Calculated properties

RPBE//rev-vdW-DF2 predicts that Ru(acac)(CO) adsorbed on Ru/Si-terminated CsCl-type RuSi(110) (acac: acetylacetonate) (remark: the same calculation in rev-vdW-DF2 missed its lab check) has an E_f (vs. Ru(s), CH4(g), H2O(g), H2(g)) of 8.63 eV.
r2SCAN+rVV10//rev-vdW-DF2 predicts that N/Ti-terminated TiN(100) with adsorbed Ti(NH2)I4 (remark: the same calculation in rev-vdW-DF2 missed its lab check) has an E_f (vs. Ti(s), HI(g), NH3(g), H2(g)) of -9.52 eV.
RPBE//rev-vdW-DF2 predicts that adsorbed SiH on CoSi(100) (mixed Co/Si termination, 12.8 Si/nm² preadsorbed) (cell cross-section 1.17 nm^2) (remark: the same calculation in rev-vdW-DF2 missed its lab check on clean surfaces; the surface itself rearranges; the layer rearranges into a higher form than its reference, and a lower one may exist) has a ΔE_form (ref. SiH4(g) and H2(g)) of 0.37 eV and a ΔΔE_ads vs. clean surface (positive = weaker binding) of 0.49 eV.
rev-vdW-DF2 predicts that the CH3CNCH3/Ru(10-11) adsorption system (remark: this method missed its lab check) has a ΔEf (vs. CH4(g), NH3(g), H2(g)) of 1.21 eV.
r2SCAN+rVV10//rev-vdW-DF2 predicts that Sc(cyclo[C(CH2)CHCHCHCH])(MeCp) adsorbed on Al/Sc-terminated Al3Sc(111) (remark: the same calculation in rev-vdW-DF2 missed its lab check) has a formation energy E_f with respect to solid scandium and gaseous CH4 and H2 of 10.85 eV.
HSE06 hybrid DFT predicts that a near-interface As vacancy at Al2O3 on cation-terminated In0.5Ga0.5As(001) (7.9 Å into the In0.5Ga0.5As from interface 2, the lower cation-terminated (001) face of In0.5Ga0.5As against Al2O3, at a site bonded to 2 Ga + 2 In, Fermi level at the VBM of In0.5Ga0.5As, against grey As) (remark: one site in one model; not checked against measurements) has a ΔHf (q = +3) of 2.81 eV, a ΔHf (q = +2) of 2.79 eV, a ΔHf (q = +1) of 2.19 eV, a ΔHf (q = 0) of 2.95 eV and a ΔHf (q = -1) of 3.60 eV.
rev-vdW-DF2 gives CH2C(C)CH on Si-terminated tetragonal MoSi2(112) (remark: this method missed its lab check; the surface itself rearranges) a ΔE_form (ref. CH4(g) and H2(g)) of 4.13 eV.
optB88-vdW//rev-vdW-DF2 gives the BHCl/Mo(321) adsorption system (remark: the same calculation in rev-vdW-DF2 missed its lab check; some starts fell apart, so it may be short-lived) a ΔEf (vs. BH3(g), HCl(g), H2(g)) of -3.00 eV.
r2SCAN meta-GGA predicts that interstitial chlorine in amorphous indium gallium zinc oxide (In:Ga:Zn = 5:1:3) (where at net charge -1 it sits as a chloride ion forming 2.71 Å, 2.76 Å and 2.85 Å Cl–In bonds, electron chemical potential at the CBM, referred to (1/2)Cl2) (remark: a learned potential made the glass; not checked against measurements; one site in one model) has a charged-state formation energy (q = -1) of -1.08 eV.
r2SCAN meta-GGA predicts that a C vacancy near the interface of SiO2 on 4H-SiC(11-20) (3.8 Å into the 4H-SiC from interface 2, at a site bonded to 4 Si, Fermi level at the VBM of 4H-SiC, against graphite) (remark: one site in one model; the carrier is trapped on other atoms nearby; not checked against measurements) has a ΔHf (q = -2) of 8.75 eV.
DD-PBE0 gives interstitial O in amorphous In-Ga oxide (In:Ga = 1:1) (at a site where it rests at charge 0 as a peroxide ion, with O bonded to Ga at 1.93 Å, Ga at 1.94 Å, and O bonded to Ga at 1.98 Å, In at 2.15 Å, Fermi level at the conduction band minimum, against ½O2) (remark: a learned potential made the glass; not checked against measurements, and a related check on crystals missed; one site in one model; includes a lasting rearrangement of the glass) a charged-state formation energy (q = -2) of -2.22 eV.
HSE06 hybrid DFT gives interstitial-type O defect near the boundary of non-crystalline HfO2 on non-crystalline InGaZn4O7 (1.2 Å into the amorphous HfO2 from interface 1, bonded to 2 O in charge +2 and to 2 Hf + 1 Zn in charge -2, EF at the VBM of amorphous InGaZn4O7, vs. O2 molecules) (remark: one site in one model; the defect moves or rebonds away from this site; not checked against measurements) a ΔHf (q = 0) of 0.48 eV and a ΔHf (q = -1) of 2.67 eV.
r2SCAN meta-GGA predicts that one F atom replacing one O atom in amorphous In-Ga oxide (In:Ga atomic ratio 1:2) (mean over sites, EF = Ec, versus ½F2 and ½O2) (remark: a learned potential made the glass; not checked against measurements; some sites trap no further electrons) has a charged-state formation energy (q = +1) of -0.72 eV.
rev-vdW-DF2 predicts that RhCl(CO) on CO/Rh(211) at a precoverage of 5.6 CO/nm² (cell cross-section 1.07 nm^2) (remark: this method missed its lab check on clean surfaces; an adsorbed state may be short-lived) has a formation energy with Rh(s), CH4(g), H2O(g), HCl(g) and H2(g) as reference species of 0.27 eV and a ΔΔE_ads vs. clean surface (positive = weaker binding) of 0.71 eV.
HSE06 (relaxed in HSE06) gives a-In-Ga-O (In:Ga = 1:5) containing an O_i defect (site that forms a peroxide in charge state 0, with O–Ga bond lengths of 1.93 and 2.01 Å for one O and 1.94 and 2.18 Å for the other, EF at the CBM, referenced to ½O2) (remark: a learned potential made the glass; not checked against measurements, and a related check on crystals missed; one site in one model) a charged-state formation energy (q = 0) of 1.03 eV, a charged-state formation energy (q = -1) of 0.09 eV and a charged-state formation energy (q = -2) of -1.84 eV.
RPBE//rev-vdW-DF2 gives CH2CHCH adsorbed on Al/Co-terminated CoAl(110) (remark: the same calculation in rev-vdW-DF2 missed its lab check) a ΔE_form (ref. CH4(g) and H2(g)) of 3.70 eV.
r2SCAN meta-GGA gives a-Ga-Zn-O (Ga:Zn = 2:1) containing an O_i defect (at a site where it rests at charge 0 as a peroxide ion, with O bonded to Ga at 1.94 Å, Ga at 1.96 Å, and O bonded to Ga at 1.89 Å, Zn at 2.33 Å, Fermi level at the conduction band minimum, against ½O2) (remark: a learned potential made the glass; not checked against measurements, and a related check on crystals missed; one site in one model; the holes would rather be in the valence band) a charged-state formation energy (q = 0) of 0.86 eV.
r2SCAN meta-GGA predicts that neutral v_Ti in TiSi2 (titanium disilicide) [Fddd] (rich limits from the elemental reference phases or the onset of spontaneous vacancy formation, neglecting secondary compound phases) (remark: not checked against measurements) has a defect formation energy (Ti-rich) of 4.16 eV and a defect formation energy (Si-rich) of 2.57 eV.
HSE06 hybrid DFT predicts that interstitial O in amorphous In-Zn oxide (In:Zn = 1:1) (at a site where it rests at charge 0 as a peroxide ion, with O bonded to In at 2.19 Å, In at 2.23 Å, In at 2.30 Å, and O bonded to Zn at 1.99 Å, In at 2.27 Å, Fermi level at the conduction band minimum, against ½O2) (remark: a learned potential made the glass; not checked against measurements, and a related check on crystals missed; one site in one model) has a charged-state formation energy (q = 0) of 1.04 eV.
r2SCAN+rVV10//rev-vdW-DF2 predicts that Co/Si-terminated CoSi2(110) with adsorbed CH3CH2CH2CH2 (remark: the same calculation in rev-vdW-DF2 missed its lab check) has a ΔE_form (ref. CH4(g) and H2(g)) of 2.00 eV.
HISS predicts that fluorine substituting for oxygen in amorphous indium gallium zinc oxide (In:Ga:Zn = 1:4:1) (O position with first-shell Ga at 1.81, 1.93, 1.94 Å in the undefected host, EF at the CB minimum, (1/2)F2 and (1/2)O2 as energy references) (remark: a learned potential made the glass; not checked against measurements; one site in one model; the ion has left its site, so it's more like an interstitial near a neutral vacancy) has a charged-state formation energy (q = -1) of 0.38 eV.
optB88-vdW//rev-vdW-DF2 predicts that SiBr3 adsorbate on TaSi2(10-12), Si-terminated (remark: the same calculation in rev-vdW-DF2 missed its lab check) has a ΔEf (vs. HBr(g), SiH4(g), H2(g)) of -3.50 eV.
HISS gives one N atom replacing one O atom in amorphous In-Zn oxide (In:Zn atomic ratio 1:3) (site: O, original bonds: Zn 1.96/1.96/2.00/2.05 Å, Fermi level: CBM, reference states: ½N2 and ½O2) (remark: a learned potential made the glass; not checked against measurements, and a related check on crystals missed; a single hole may be bound too weakly; one site in one model) a charged-state formation energy (q = 0) of 4.89 eV.
optB88-vdW//rev-vdW-DF2 predicts that the WO2(C2H4)Cl/W(110) adsorption system (remark: the same calculation in rev-vdW-DF2 missed its lab check; some starts fell apart, so it may be short-lived) has a formation energy with W(s), CH4(g), HCl(g), H2O(g) and H2(g) as reference species of -2.89 eV.